[TASK] O vacancy close to the Si(001)/HfSiO4 interface, d = 7.4 Å into a-HfSiO4 from the lower Si(001) interface (interface 2), site bonded to 1×Hf + 1×Si (remark: one site in one model; shallow levels aren't counted; a lower structure may be missing): equilibrium charge state at EF = E_VBM of Si = 2 e, thermodynamically stable charge state for EF at the Si CBM = 0.00 e